First-principles data

the CH3OH adsorbate on a Si/Ti-terminated (131) slab of C54-type TiSi2 (bulk axes a < b < c) was studied in RPBE//rev-vdW-DF2 (remark: the same calculation in rev-vdW-DF2 missed its lab check on binding energies), where its Gibbs free energy change on adsorption (harmonic) at 200 °C and 10 Pa equals 0.42 eV, its Gibbs free energy change on adsorption (harmonic) at 300 °C and 10 Pa equals 0.65 eV and its Gibbs free energy change on adsorption (harmonic) at 400 °C and 10 Pa equals 0.88 eV.
Al(C2H5)3 on the Al/Cu-terminated η2-CuAl(001) surface, with a the longest and b the shortest cell axis was studied in r²SCAN+rVV10//rev-vdW-DF2 (remark: the same calculation in rev-vdW-DF2 missed its lab check on binding energies; some starts fell apart, so it may be short-lived), where its Gibbs free energy change on adsorption (harmonic) at 200 °C and 10 Pa equals -0.29 eV, its Gibbs free energy change on adsorption (harmonic) at 300 °C and 10 Pa equals 0.00 eV and its Gibbs free energy change on adsorption (harmonic) at 400 °C and 10 Pa equals 0.29 eV.